ordered ZrS₀.₅Se₁.₅ (Pmn2₁), isolated sheet, 4-layer by HSE06+D3 -> calculated bandgap energy 1.00 eV
CaMg₂MnSe₄ (Fmmm), neutral vacant Mn site (VMn), pure-element reservoirs, 32-atom supercell by r²SCAN -> formation energy 2.80 eV
Ag2Zn4AlGaO8 (Amm2) by MACE-MPA-0 (machine-learned potential) -> G_Hill 30.99 GPa, Young's modulus (Voigt–Reuss–Hill average) 85.29 GPa, highest Gamma-point phonon wavenumber of the calculated cell 680.1 cm^-1, ΔH_mix relative to AgZn₂AlO₄ (I-42m) and AgZn₂GaO₄ (I-42m) 0.895 meV per atom, Poisson's ratio (Hill) 0.376, polycrystalline P-wave velocity 5.261 km s⁻¹
Eu₂OI₂ (Ibam), P incorporated on the O sublattice (PO), 1 in every 6 substituted by GGA-PBEsol -> lattice parameter along the a axis 7.560 angstrom, cell length b 12.27 angstrom, length of lattice vector c 6.488 angstrom, average nearest-neighbor distance at the 4-coordinate dopant site 2.716 angstrom, relative change in mean atomic volume 5.207 %
Ca₂MgAu₃Al₄ (C222), In incorporated on the Al sublattice (InAl) (site 1 of 3), 1 in every 12 substituted by r2SCAN+SOC -> near-Fermi-level density of states (DOS, window half-width ≈ 0.4 eV) 0.461 states/eV per atom
TiTa6Nb2 (P-3m1), (10-10) surface, 8.0 Å film by r²SCAN -> electron work function 3.88 eV
Hf₂Ni₄ZnIn, (10-10)-oriented film, approximately 7 Å thick, with Pd on the outermost Ni sites by r²SCAN -> near-Fermi-level density of states (DOS, window half-width ≈ 0.2 eV) 0.643 states/eV per atom
Nb₁₄WRh (Cmmm), neutral vacant Nb site (VNb) (site 4 of 6), pure-element reservoirs, 32-atom supercell by BEEF-vdW (remark: doubtful: it includes the strain energy of another functional's geometry) -> formation energy 3.26 eV
Y5Cd (P4/mmm) by r2SCAN+SOC -> near-Fermi-level density of states (DOS, window half-width ≈ 0.4 eV) 1.430 states/eV per atom
RaSrBr₄ (R-3m), neutral native Sr interstitial (Srᵢ), calculated in a cell of 24 atoms by HSE (remark: doubtful: the moment doesn't fit the electron count, so bands are partly filled on this k-mesh) -> calculated maximum bandgap in the neighbourhood of the Fermi energy 4.952 eV, calculated E_LUMO − E_HOMO 0.000 eV, total magnetic moment per cell 1.75 μ_B, max. atomic spin moment ms 0.251 μ_B
HfSSe, neutral vacant Hf site (VHf) (next to 2 S and 4 Se) in a sheet, calculated in a cell of 36 atoms by HISS+SOC -> electron affinity 4.87 eV
La₂BiTe (I4₁/amd), neutral antisite Bi on the Te sublattice (BiTe), calculated in a cell of 32 atoms by r²SCAN -> average nearest-neighbor outward relaxation at the defect site -0.013 angstrom, maximum host-atom displacement Δr_max 0.015 angstrom
(010)-oriented InGaAlP₃ surface (Cc), 11.9 Å thick film by GGA-PBEsol -> surface formation energy 0.88 J/m²
ordered Cd₀.₂₅Zn₀.₅Hg₀.₂₅S₀.₂₅Te₀.₇₅ (Amm2) by HSE -> CBM effective mass 0.12 m₀
Y₇Pd₂S₂ (Imm2) by HISS -> calculated bandgap energy 0.00 eV
(100)-oriented lanthanum cobalt oxyphosphide surface (P4/nmm), 5.8 Å thick film by DFT-LDA -> near-Fermi-level density of states (DOS, window half-width ≈ 0.2 eV) 0.339 states/eV per atom, max. atomic spin moment ms 0.000 μ_B
Ti8In (I4/mmm), (001) surface, 7.8 Å film by HSE -> near-Fermi-level density of states (DOS, window half-width ≈ 0.2 eV) 0.716 states/eV per atom
BaCuAs (P6₃/mmc), neutral native Cu interstitial (Cuᵢ), pure-element reservoirs, 24-atom supercell by PET-MAD-S 1.6 (machine-learned potential) -> formation energy 2.01 eV
CaPtSi (P213) by r2SCAN+D3(BJ)+SOC -> near-Fermi-level density of states (DOS, window half-width ≈ 0.4 eV) 0.242 states/eV per atom
(100)-oriented TaRuRhGe surface (I-4m2), 4.0 Å thick film by r²SCAN -> electron work function 4.37 eV
(100)-oriented rubidium tin trichloride surface (P2₁/m), 11.0 Å thick film by GGA-PBEsol -> ionisation energy 5.97 eV
CaTiGeO₅ (C2/c), P incorporated on the O sublattice (PO) (next to 1 Ge), 1 in every 20 substituted by r²SCAN -> total magnetic moment per cell 1 μ_B, max. atomic spin moment ms 0.381 μ_B
Hf3Zr2Se7Te3 (P3m1), I substituting for Se (site 6 of 7), 1 in 21 by r2SCAN+D3(BJ) -> substitution energy 0.61 eV
Zr₅Ni₂ (C2/c) by TM -> near-Fermi-level density of states (DOS, window half-width ≈ 0.4 eV) 1.161 states/eV per atom